DFT results

1. reaction Ru(CH2CHCHCH2)(PhEt)* → Ru(CH2CHCHCH)(PhEt)* + H* on Ru(10-15) precovered with 11.8 H per nm², 1.69 nm² cell, PhEt: ethylbenzene: r2SCAN+rVV10//rev-vdW-DF2 (remark: the same calculation in rev-vdW-DF2 missed its lab check on clean surfaces' barriers; an adsorbate's ring lies on the surface, and has nearly left its metal; the barrier may be too low, as DFT didn't follow the whole path) energy barrier for the surface reaction from the adsorbed initial state 0.66 eV
2. surface reaction Ir(CH2CHCH2)3(ads) → Ir(CH2CHCH2)2(ads) + CH2CHCH2(ads) on NH-covered Ir(111) (3.7 NH per nm²), 1.61 nm² cell: r2SCAN+rVV10//rev-vdW-DF2 (remark: the same calculation in rev-vdW-DF2 missed its lab check on clean surfaces' barriers; the layer rearranges into a lower form than its reference; counts from the reactant's rearranged layer; the top may be too high, as its layer is in a higher form than the reactant's; the search may have missed a lower arrangement of the layer; DFT didn't follow the whole path; the saddle is mainly another motion than the bond's breaking) energy barrier for the surface reaction from the adsorbed initial state 0.89 eV
3. the reaction RhCl(PF3)2* → RhCl(PF3)* + PF3* on Rh(211) precovered with 7.9 NH per nm², 1.78 nm² cell: rev-vdW-DF2 (remark: this method missed its lab check on clean surfaces' barriers; an adsorbed state may be short-lived; it may split as it lands; the saddle has no imaginary mode on a rigid slab; the top lies below the separated reactants or products) energy barrier for the surface reaction from the adsorbed initial state -0.01 eV
4. loss of one O atom from adsorbed MoO2Br2 to the Mo(110) surface, leaving MoOBr2* and O*, at a boron precoverage of 23.2 atoms per nm², 1.12 nm² cell: r2SCAN+rVV10//rev-vdW-DF2 (remark: the same calculation in rev-vdW-DF2 missed its lab check on clean surfaces' barriers; a ligand has nearly left the adsorbed molecule) energy barrier for the surface reaction from the adsorbed initial state 0.32 eV
5. adsorbed AlHCl → adsorbed AlCl + adsorbed H on θ-CuAl2(101) with Al/Cu termination: RPBE//rev-vdW-DF2 energy barrier for the surface reaction from the adsorbed initial state 0.27 eV
6. reaction Zr(N(CH3)2)4* → Zr(N(CH3)2)3* + N(CH3)2* on Al-terminated D023-ZrAl3(110): optB88-vdW//rev-vdW-DF2 (remark: the same calculation in rev-vdW-DF2 missed its lab check) energy barrier for the surface reaction from the adsorbed initial state 0.21 eV, transition-state energy relative to the gas-phase reactant -2.46 eV
7. the reaction iPr-dad* → 2 CH3CH(CH3)NCH* on Al-terminated NiAl(100), iPr-dad: 1,4-diisopropyl-1,4-diazabutadiene: rev-vdW-DF2 (remark: this method missed its lab check) energy barrier for the surface reaction from the adsorbed initial state 0.81 eV, transition-state energy relative to the gas-phase reactant -3.35 eV